hexagonal GeSi2Ta3Ti3 (#189); PET-MAD-S 1.6 (machine-learned potential); B_0: 161 GPa
CsLiSeO4 (F-43m); MACE-MPA-0 (machine-learned potential); B_0: 27 GPa
W3Si4 (I4/mmm); DFT (PBEsol); B_0: 246 GPa
monoclinic Ni2Sc2Si (#15); MACE-MPA-0 (machine-learned potential); B_0: 111 GPa
monoclinic Al2Ba3Ge4 (#12); DFT (PBEsol); B_0: 47 GPa
tetragonal Fe4MgRh5 (#123); DFT (r2SCAN); B_0: 188 GPa
SrLa3Zn2 (P4/mmm); DFT (PBEsol); B_0: 32 GPa
orthorhombic Ag2S4SnTi (#31); DFT (PBEsol); B_0: 41 GPa
tetragonal Ir2LaTa2 (#139); DFT (PBEsol); B_0: 168 GPa
tetragonal PdTa (#123); WC; B_0: 231 GPa
monoclinic Co4Ni5Pt4Rh (#6); SevenNet-l3i5 (machine-learned potential); B_0: 212 GPa
orthorhombic As3Cu4La2P (#38); MACE-MPA-0 (machine-learned potential); B_0: 84 GPa